Computed values

Task: estimate the TASK on r2SCAN+rVV10 geometries result for a ferroelectric Pca2_1 Hf0.5Zr0.5O2(001) film sandwiched between Mo(110) electrodes under short-circuit conditions (8 cation layers thick, ordered cation sublattice, bcc Mo matched to the film's in-plane cell, single-domain model with abrupt interfaces, polarization taken relative to cubic fluorite, Nb-substituted first electrode plane at the top interface, polarization pointing toward that interface) (remark: not checked against measurements).
Answer: normal component of the electric field within the film (negative if directed against the polarisation) -2.5 MV/cm

Task: estimate the PBEsol on r2SCAN+rVV10 geometries result for a ferroelectric Pca2_1 Hf0.5Zr0.5O2(111) film sandwiched between Ru(0001) electrodes under short-circuit conditions (6 cation planes thick, ordered alloy, hcp Ru strained to fit the film, abrupt single-domain model, polarization counted from cubic fluorite, with Sc in place of all the outermost cations and 1/2 O removed for each outermost cation at its top interface, polarized away from the top interface) (remark: not checked against measurements).
Answer: normal component of the electric field within the film (negative if directed against the polarisation) -1.3 MV/cm

Task: estimate the TASK on r2SCAN+rVV10 geometries result for a ferroelectric Pca2_1 Hf0.5Zr0.5O2(001) film sandwiched between Ag(110) electrodes under short-circuit conditions (ferroelectric: ordered alloy, 8 cation layers, single domain, electrodes: FCC Ag strained to the ferroelectric, interfaces: abrupt, polarization reference: cubic fluorite) (remark: not checked against measurements; the electrode is strained by up to 6.8%; an electrode reconstructed).
Answer: normal component of the electric field within the film (negative if directed against the polarisation) -2.9 MV/cm

Task: estimate the r2SCAN+rVV10 result for a shorted capacitor of tetragonal (P4mm) BaTiO3 (001) between Ru(0001) electrodes (11 cation planes thick, ending in BaO, hcp Ru strained to fit the film, single domain) (remark: not checked against measurements; an interface reacted).
Answer: normal component of the electric field within the film (negative if directed against the polarisation) 0.9 MV/cm

Q: What does RPBE on r2SCAN+rVV10 geometries give for (0001)-oriented wurtzite-type Ga0.67Sc0.33N between Zr-terminated ZrB2(0001) electrodes at zero bias (film 8 cation planes thick, ordered alloy with zigzag chains of the rarer cation, AlB2-type ZrB2 electrodes strained to fit it, single polarization domain) (remark: not checked against measurements; an interface reacted; carriers spilled into the film in r2SCAN+rVV10, so barriers and fields reflect a pinned band edge, not the interface)?
A: The normal component of the electric field within the film (negative if directed against the polarisation) is 9.7 MV/cm.

Task: estimate the RPBE on r2SCAN+rVV10 geometries result for a shorted BaTiO3-based FeCAP (P4mm phase, (001) orientation) with Fe(001) electrodes (16 cation planes thick, ending in TiO2 below and BaO above, bcc Fe strained to fit the film, abrupt single-domain model, polarized away from the top interface, reached by spontaneous reversal from the opposite polarity) (remark: not checked against measurements; carriers spilled into the film in r2SCAN+rVV10, so barriers and fields reflect a pinned band edge, not the interface).
Answer: normal component of the electric field within the film (negative if directed against the polarisation) -0.2 MV/cm

Task: estimate the r2SCAN+rVV10 result for a shorted capacitor of wurtzite Al0.67Sc0.33N (0001) between Pt(111) electrodes (8 cation planes thick, ordered alloy with zigzag chains of the rarer cation, fcc Pt strained to fit the film, single domain, with 1/3 O added for each outermost cation at its top interface, polarized away from the top interface) (remark: not checked against measurements; an interface reacted).
Answer: normal component of the electric field within the film (negative if directed against the polarisation) 4.1 MV/cm

Q: What does RPBE on r2SCAN+rVV10 geometries give for a shorted capacitor of polar (Pca21) Hf0.5Zr0.5O2 (001) between Ti-ended TiN(111) electrodes (8 cation planes thick, ordered alloy, rock-salt TiN strained to fit the film, abrupt single-domain model, polarization counted from cubic fluorite, with 1/2 O removed and 1/2 N added for each outermost cation at its top interface, polarized away from the top interface) (remark: not checked against measurements; the film became distorted at an interface)?
A: The normal component of the electric field within the film (negative if directed against the polarisation) is -3.8 MV/cm.

Task: estimate the r2SCAN+rVV10 result for (0001)-oriented wurtzite-type ZnO between N-terminated WN(0001) electrodes at zero bias (8 cation layers thick, NiAs-type WN strained to match the film, abrupt interfaces, single domain) (remark: not checked against measurements; an electrode reconstructed; a band edge is near the Fermi level in r2SCAN+rVV10, so carriers may spill into the film).
Answer: normal component of the electric field within the film (negative if directed against the polarisation) 1.9 MV/cm

Task: estimate the RPBE on r2SCAN+rVV10 geometries result for a polar Pca2_1 HfO2(001) slab between the Ti faces of two TiN(111) electrodes shorted together (8 cation planes thick, rock-salt TiN strained to fit the film, abrupt single-domain model, polarization counted from cubic fluorite, with 1/2 O removed for each outermost cation at its top interface, polarized away from the top interface) (remark: not checked against measurements).
Answer: normal component of the electric field within the film (negative if directed against the polarisation) 0.3 MV/cm

Task: estimate the RPBE on r2SCAN+rVV10 geometries result for a shorted capacitor of wurtzite Al0.67Sc0.33N (0001) on Pt(111) and under Zr-ended ZrN(111) (8 cation planes thick, ordered alloy with zigzag chains of the rarer cation, fcc Pt and rock-salt ZrN strained to fit the film, abrupt single-domain model, polarized away from the top interface) (remark: not checked against measurements).
Answer: normal component of the electric field within the film (negative if directed against the polarisation) 6.5 MV/cm

Q: What does LDA on r2SCAN+rVV10 geometries give for a shorted capacitor of polar (Pca21) Hf0.5Zr0.5O2 (001) between RuAl(110) electrodes (8 cation planes thick, ordered alloy, CsCl-type RuAl strained to fit the film, abrupt single-domain model, polarization counted from cubic fluorite, with 1/2 O added for each outermost cation at its top interface, polarized away from the top interface) (remark: not checked against measurements)?
A: The normal component of the electric field within the film (negative if directed against the polarisation) is 0.2 MV/cm.

Task: estimate the LDA on r2SCAN+rVV10 geometries result for a shorted capacitor of polar (Pca21) HfO2 (001) between N-ended TaN(111) electrodes (8 cation planes thick, rock-salt TaN strained to fit the film, abrupt single-domain model, polarization counted from cubic fluorite) (remark: not checked against measurements; an electrode reconstructed).
Answer: normal component of the electric field within the film (negative if directed against the polarisation) 10.9 MV/cm

Task: estimate the r2SCAN+rVV10 result for a zero-bias (short-circuit) capacitor with Pt(110) contacts on both sides of a P21/c HfO2(001) layer (8 cation planes thick, polar-phase lattice imposed, twofold axis a aligned with the polar phase's long axis, fcc platinum strained to the film, atomically sharp single-domain model) (remark: not checked against measurements; the electrode is strained by up to 6.2%; an electrode reconstructed).
Answer: absolute value of the out-of-plane field Ez in the film 0.0 MV/cm

Q: What does PBEsol on r2SCAN+rVV10 geometries give for a shorted capacitor of polar (Pca21) Hf0.5Zr0.5O2 (111) between Pt(111) electrodes (6 cation planes thick, ordered alloy, fcc Pt strained to fit the film, abrupt single-domain model, polarization counted from cubic fluorite, with 1/2 O removed for each outermost cation at its top interface, polarized away from the top interface) (remark: not checked against measurements)?
A: The normal component of the electric field within the film (negative if directed against the polarisation) is 1.4 MV/cm.

Q: What does LDA on r2SCAN+rVV10 geometries give for a shorted capacitor of wurtzite Al0.86B0.14N (0001) between Nb-ended NbN(111) electrodes (8 cation planes thick, ordered alloy with zigzag chains of the rarer cation, rock-salt NbN strained to fit the film, single domain) (remark: not checked against measurements; an electrode reconstructed; an interface reacted)?
A: The normal component of the electric field within the film (negative if directed against the polarisation) is 2.3 MV/cm.